First-principles data

DFT (r2SCAN) predicts that the (100) surface of CsBeF3 (P212121) (9.6 Å film) has an E_vac − E_CBM of 0.35 eV. HISS predicts that the (11-20) surface of CsSrBiBr6 (P312) (11.5 Å film) has a calculated band gap Eg of 4.08 eV. HSE12 gives neutral V(Ga) in Ga1 La1 Ni1 (#194) (24 atoms per supercell) a density of electronic states g(E) within roughly 0.4 eV on either side of the Fermi level of 0.674 states/eV per atom. PET-OMat-S (machine-learned potential) predicts that Mg1 Pb4 S4 Se4 Sn2 Zn1 (#6) (remark: doubtful: the cell and its end members may not have kept one structure) has a mixing enthalpy with respect to P21/m MgPb2SnSe2S2 and P21/m ZnPb2SnSe2S2 of 12.25 meV atom⁻¹. BEEF-vdW predicts that Zn(Al) (12-fold site) in Al4 Np1 (#15) (1 in every 24 substituted) (remark: not the ground state; doubtful: it includes the strain energy of another functional's geometry) has a substitution energy of 0.38 eV. SCAN gives a neutral Al-on-In antisite in InAl4P5 (I-4m2) (50-atom cell, from the pure elements) (remark: doubtful: it includes the strain energy of another functional's geometry) a formation energy of -0.90 eV. hybrid DFT (HSE06) predicts that the (110) surface of Hf2PdAu3 (P4mm) (7.4 Å film) has a density of electronic states g(E) within roughly 0.2 eV on either side of the Fermi level of 0.431 states/eV per atom. DFT-LDA predicts that a 2D form of Br2 Nb1 O1 (#5) (thickness 1 layer) has a calculated band gap Eg of 0.83 eV.